Calculated properties

According to DFT-PBEsol, LuAu2In2 intermetallic (space group No. 139) (in the LaAu2In2 lattice) has a D(E) averaged from about 0.2 eV below to about 0.2 eV above EF of 0.469 states/eV per atom, a direction-averaged ωp of 5.983 eV, a bare in-plane plasma frequency ωp,ab of 6.129 eV, a Drude ħω_p (c-axis component) of 5.679 eV, an orientation-averaged ρλ product of 11.91 10⁻¹⁶ Ω m² and a product of resistivity and electron mean free path in the ab plane of 11.27 10⁻¹⁶ Ω m².